Calculated properties

Calculations on a free-standing (111) film of 6 cation layers cut from monoclinic (P21/c) Hf0.5Zr0.5O2 (Hf and Zr in alternate planes, bare, doped with 2 Y for Hf and 1 O vacancy per 49 Å² cell, dopants in the middle layers) with r²SCAN+rVV10 (remark: not checked against measurements) yield an E_sol (from bixbyite Y₂O₃, releasing m-HfO₂) of 0.707 eV per Y and an absolute difference in vacuum-level step between the doped and undoped films of 0.25 eV.
Calculations on an m-ZrO₂ (-111) slab in vacuum (P21/c, 6 cation layers) (each face with 2 H₂O taken up, 2 Y-for-Zr substitution plus 1 O vacancy per 44 Å² cell, dopants in the slab center) with PBEsol on r²SCAN+rVV10 geometries (remark: not checked against measurements) yield an E_sol (from bixbyite Y₂O₃, releasing m-ZrO₂) of 0.639 eV per Y.